compound, space group, case, functional, remark, result
TiHCl3 adsorbed on Al-terminated Al3Ti(110), -, -, r²SCAN+rVV10//rev-vdW-DF2, the same calculation in rev-vdW-DF2 missed its lab check, "formation energy (against Ti(s), HCl(g) and H2(g)) -6.21 eV"
reaction [Ga(NH₃)(H₂O)₅]³⁺ ⇌ [Ga(NH₃)(OH)(H₂O)₄]²⁺ + H⁺ in aqueous solution, -, -, r²SCAN-D4/SMD//B3LYP-D4 with 12 explicit outer waters, the same calculation in ωB97M-V/SMD missed its lab check; the method's mean absolute error on like measurements is 2.6 log units, pKa at 25 °C 1.4
gas-phase reaction Nb(NtBu)(NEt2)3 → Nb(NtBu)(NHEt)(NEt2)2 + C2H4, -, -, PBE0-D3(BJ), -, magnitude of the transition state's imaginary frequency 997 cm-1; C-H distance in the transition state (breaking bond) 1.707 Å; N-C distance in the transition state (breaking bond) 1.534 Å; N-H distance in the transition state (forming bond) 1.153 Å
bare Ru(0001), -, "C atom (bonded to H and 2 C, and to Ru of the surface; C-C 1.44 Å, C-surface Ru 2.59 Å) of intact adsorbed PhSH, coverage 0.99 per nm²", r²SCAN ΔSCF on r²SCAN+rVV10 geometries, "its lab check passed, but had no case like this; at best metastable, as a reacted form is lower", "core-level C 1s binding energy (from the Fermi level, calibrated to one measured line) 284.70 eV"
gas-phase reaction Mo(cyclo[CH2CHCHCHCHCHCH])(CO)2 + B(OH)(OSiH3)2 → MoH(cyclo[CH2CHCHCHCHCHCH])(OB(OSiH3)2)(CO)2, -, second reactant: a molecular model of boron's hydroxyl; surface modeled: silica, ωB97M-V//ωB97X-D3(BJ), not checked against measurements, reaction enthalpy at 298 K -90.1 kJ/mol; Gibbs energy of reaction at 100 °C and 1 bar -17.5 kJ/mol; Gibbs energy of reaction at 200 °C and 1 bar 2.9 kJ/mol; Gibbs energy of reaction at 300 °C and 1 bar 23.3 kJ/mol; Gibbs energy of reaction at 400 °C and 1 bar 43.6 kJ/mol
wz-Al₀.₆₇Sc₀.₃₃N with a cation-site La concentration of 12.5%, -, "stress-free, one quasi-random Al26Sc16La6N48 cell", GGA-PBEsol, not checked against measurements, lattice constant a 3.374 Å; lattice constant c 5.113 Å
low-density amorphous InGaZnO₄ (5.53 g/cm³), -, "O atom (bonded to 1 Ga and 2 Zn; 3.25 Å from the defect) at an O vacancy holding one H (charge -1; as H on metal; the missing O was bonded to 1 In and 2 Ga; nearest metals Ga at 1.6 Å, In at 2.1 Å, Ga at 2.5 Å, Zn at 3.4 Å and In at 3.5 Å)", r²SCAN, "such values missed their lab check; a learned potential made the glass; metals trap two of the electrons, and in HSE06 such forms are almost never as stable as charge +1; includes a lasting rearrangement of the glass", quadrupole coupling C_Q of ¹⁷O 4.28 MHz; field-gradient asymmetry η 0.81
the reaction SiH3OH* → SiH3* + OH* on Si-terminated Mo5Si3(110), -, -, rev-vdW-DF2, -, O-Si distance in the transition state (breaking bond) 2.54 Å; magnitude of the transition state's imaginary frequency (rigid slab) 169 cm-1; net Bader charge on the adsorbate in the transition state -0.91 e; zero-point correction to the forward barrier -0.05 eV
SiH₄* on Si-terminated C54-TiSi₂(111) precovered by Cl* at 10.3 nm⁻², -, 1.36 nm² cell, RPBE//rev-vdW-DF2, the same calculation in rev-vdW-DF2 missed its lab check on clean surfaces; the surface itself rearranges; the layer rearranges into a lower form than its reference; a pose with a barely broken bond is lower; an adsorbed state may be short-lived; the layer has a lower arrangement that the search missed; may include a further rebuilding of the surface, change in adsorption energy from the clean surface (positive if weaker) 0.01 eV
the reaction WOCl4* → WOCl3* + Cl* on W(110), -, -, r²SCAN+rVV10//rev-vdW-DF2, this method puts whole depositions too far uphill, reaction energy (each species adsorbed separately) -1.28 eV
IrF* → Ir* + F* on Si-precovered Ir(111) (16.5 Si/nm²), -, 1.03 nm² cell, RPBE//rev-vdW-DF2, "the layer has a lower arrangement that the search missed; the barrier may be far too high, as the path may not begin at the reactant's lowest pose; the surface itself rearranges; counts from the reactant's rearranged layer; the top may be too high, as its layer is in a higher form than the reactant's; the layer is metastable", "energy of the transition state less that on the clean surface, both relative to the gas -2.82 eV"
180° domain wall on the (100) plane of Pca2_1 ZrO₂, -, "with the tetragonal pattern reversed and the polar layers in register, strained across the polar axis by 0% along a and -1.5% along b", HSE06 on r²SCAN+rVV10 geometries, not checked against measurements, "calculated band gap (of a single domain, on the supercell's k-mesh) 5.49 eV; calculated band gap (with the walls, on the supercell's k-mesh) 5.30 eV; valence band edge relative to a single domain's 0.12 eV; conduction band edge relative to a single domain's -0.07 eV"
"gas-phase electron–BCl₂Br collision process yielding the BClBr⁺ fragment ion, a neutral Cl atom and 2 free electrons", -, -, CCSD(T)//ωB97X-D3(BJ), not checked against measurements, thermochemical threshold energy at 0 K 12.24 eV
vapor-phase conversion of Rh(CH₂CHCH₂)₃ and SiH₃N(CH₃)₂ into Rh(CH₂CHCH₂)₂(N(CH₃)₂) and SiH₃CH₂CHCH₂ via exchange of ligands, -, -, transition-state theory with Eckart tunneling on PW6B95-D3(BJ)//ωB97X-D3(BJ), not checked against measurements, "log10 of the rate constant in cm³ molecule⁻¹ s⁻¹ (100 °C, high-pressure limit) -33.8; log10 of the rate constant in cm³ molecule⁻¹ s⁻¹ (200 °C, high-pressure limit) -30.4; log10 of the rate constant in cm³ molecule⁻¹ s⁻¹ (300 °C, high-pressure limit) -28.1; log10 of the rate constant in cm³ molecule⁻¹ s⁻¹ (400 °C, high-pressure limit) -26.4"
the gas-phase dissociative ionization e⁻ + HMe-amd → CH3NHCNCH3 + CH3⁺ + 2 e⁻, -, "parent molecule: N,N'-dimethylacetamidine", ωB97M-V//ωB97X-D3(BJ), -, thermochemical threshold energy at 0 K 13.56 eV
amorphous SiO₂ with 4.1 OH/nm², -, "reaction [C2H3O2]* + Mo(PhEt)2 → [C2H3O2]Mo(PhEt)* + PhEt (Mo(PhEt)2 = bis(ethylbenzene)molybdenum) at a full inhibitor layer of acetic acid (bound by AcOH + OH* → C2H3O2* + H2O; 3.4 per nm²), less one molecule per cell,, 1.45 nm² cell, gas at 10 Pa", transition-state theory on r²SCAN+rVV10, "not checked against measurements; a structure isn't fully relaxed; from a constrained structure, not a true saddle; one patch of a glass that a learned potential made; the constraint may raise the top; the products lie above the transition state; the slab has a lower form; with estimated vibrations", Arrhenius activation energy of the reaction from the adsorbed state (250 °C) 1.65 eV; log10 of the prefactor of the reaction from the adsorbed state in s⁻¹ (250 °C) 12.7; log10 of the rate constant of the reaction from the adsorbed state in s⁻¹ (250 °C) -3.2
"imidazole adsorbed on bare θ-TaN(0001), ending in Ta", -, "coverage 1.12 per nm², intact", r²SCAN+rVV10, "the surface is metastable, as it has a lower form", shortest bond from adsorbate C to surface Ta 2.31 Å; shortest bond from adsorbate N to surface Ta 2.06 Å; largest change in C-C bond length on adsorption 0.164 Å; largest change in C-N bond length on adsorption 0.135 Å; largest change in C-H bond length on adsorption 0.035 Å
amorphous Si₄₄N₆₂H₂₆ (a model of SiN:H at 20 at.% H concentration), -, "one CH4 molecule, at one cell's lowest site, centred 1.91 Å from the nearest atom of the undisturbed glass, closest contact H to H 1.91 Å", r²SCAN+rVV10, not checked against measurements; the glass is a bond-switching model, "solution energy (from the free gas, negative if bound) 0.49 eV; zero-point correction to the solution energy 0.12 eV"
electron-induced dipolar dissociation (DD) of an isolated Ru(N₂) molecule into [N₂]⁺ and Ru⁻, -, -, CCSD(T)//ωB97X-D3(BJ), not checked against measurements; an atom's spin-orbit lowering may be too small, thermochemical threshold energy at 0 K 14.97 eV
diamond cubic silicon, -, "C–Pt complex (CSi–PtSi), charge -1, spin 1/2, about Cs symmetry, nucleus: Si with 4 Si at 2.35 to 2.37 Å, 5.96 Å from the atom with the most spin, mean of 2 alike", HSE, the isotropic part lacks core polarization, isotropic ²⁹Si hyperfine coupling a -22.6 MHz; axial ²⁹Si hyperfine coupling b (A∥ = a + 2b) -2.18 MHz
cubic boron arsenide, "F-43m, No. 216", "F atom occupying an As lattice site (FAs), charge -1, 1 unpaired electron, F relaxed off the site, no free-carrier scattering, 1e20 defects/cm³, 300 K, relaxation-time approximation", r²SCAN + T-matrix and Boltzmann transport, this method missed its lab check on dopants that give free carriers; leaves out scattering by the defect's spin or reorientation, phonon frequency (below which 50% of the heat is carried) 1.9 THz; phonon mean free path (below which 50% of the heat is carried) 500 nm
"free-standing h-BN monolayer with one hexagonal ring removed and its 6 rim atoms each terminated with one H, plus one Nb adatom", -, -, r²SCAN+rVV10, not checked against measurements, barrier to pass through the sheet from where it lands 0.35 eV; barrier to pass through the sheet from its deepest site 0.51 eV
"N replacing O, with added F, close to the interface of the a-SiO₂/a-InGaZnO₄ heterostructure, model no. 2", -, 6.4 Å into the amorphous InGaZnO4 from interface 1, HSE, one site in one model, "net spin moment (charge state +3) 1 μB; largest Hirshfeld spin of one atom, on N (charge state +3) 0.48 μB"
gas-phase reaction TaF5(NHMe2) → TaF5 + HNMe2, -, -, ωB97M(2)//PBE0-D3(BJ), not checked against measurements, bond dissociation enthalpy at 298 K 152.7 kJ/mol